* La3Tb [I4/mmm]: r2SCAN rigidity modulus 11 GPa, E 29 GPa
* Ta5As4 [I4/m]: r2SCAN rigidity modulus 80 GPa, E 200 GPa
* LiMnVO4 [Cmcm]: r2SCAN+U rigidity modulus 48 GPa, E 125 GPa
* MgCu24Al7 [Imm2]: r2SCAN rigidity modulus 51 GPa, E 136 GPa
* SrMg2O3 [Immm]: r2SCAN rigidity modulus 76 GPa, E 189 GPa
* WMn2Ni9 [P4/mmm]: r2SCAN rigidity modulus 102 GPa, E 263 GPa
* ScFeGa3 [Pm-3m]: r2SCAN rigidity modulus 57 GPa, E 143 GPa
* Hf2Pt9Cd [P4/mmm]: r2SCAN rigidity modulus 92 GPa, E 245 GPa
* Hf15Ge16Bi [Cm]: r2SCAN rigidity modulus 60 GPa, E 155 GPa
* Ga2TeS2 [I41md]: r2SCAN+rVV10 rigidity modulus 24 GPa, E 57 GPa
* Rh2Pd13 [P-3m1]: PBEsol rigidity modulus 64 GPa, E 174 GPa
* MnFe4Al3 [P4/mmm]: r2SCAN rigidity modulus 71 GPa, E 179 GPa
* Tb2PtZn [P21/m]: r2SCAN rigidity modulus 24 GPa, E 65 GPa
* Hf5C4N [Immm]: r2SCAN rigidity modulus 205 GPa, E 484 GPa
* BaSrMgWO6 [F-43m]: PBEsol rigidity modulus 84 GPa, E 210 GPa
* B19 Mg0.5Cd0.5: r2SCAN rigidity modulus 25 GPa, E 65 GPa
* Y2Ir6B [Fm-3m]: r2SCAN rigidity modulus 123 GPa, E 314 GPa
* Li4Ni5Co3O16 [Cm]: r2SCAN+U rigidity modulus 74 GPa, E 192 GPa
* HfNb3C4 [Pm-3m]: r2SCAN rigidity modulus 211 GPa, E 512 GPa
* CaGaGe [P63/mmc]: r2SCAN+rVV10 rigidity modulus 39 GPa, E 95 GPa
* Be2Ge2AsP3 [C2]: r2SCAN+rVV10 rigidity modulus 68 GPa, E 162 GPa
* ZrMo7S16 [Cm]: r2SCAN+D4 rigidity modulus 35 GPa, E 87 GPa
* BiMnVO5 [P-1]: r2SCAN rigidity modulus 31 GPa, E 78 GPa
* Zr3O2 [R-3c]: r2SCAN rigidity modulus 109 GPa, E 275 GPa
* LaAu3Sn2 [P6/mmm]: r2SCAN rigidity modulus 19 GPa, E 52 GPa
* ScFeSi [Pnma]: r2SCAN+rVV10 rigidity modulus 66 GPa, E 165 GPa
* Ti4VC5 [I4/mmm]: r2SCAN rigidity modulus 204 GPa, E 490 GPa
* CaB4O6F2 [P-1]: r2SCAN rigidity modulus 27 GPa, E 70 GPa
* orthorhombic perovskite CaVO3: r2SCAN+U+rVV10 rigidity modulus 101 GPa, E 258 GPa
* Nd2TeS2 [P-3m1]: r2SCAN rigidity modulus 24 GPa, E 65 GPa
* TlCuTe [P21/m]: r2SCAN+rVV10 rigidity modulus 13 GPa, E 34 GPa
* TaCu2 [P6/mmm]: r2SCAN rigidity modulus 88 GPa, E 229 GPa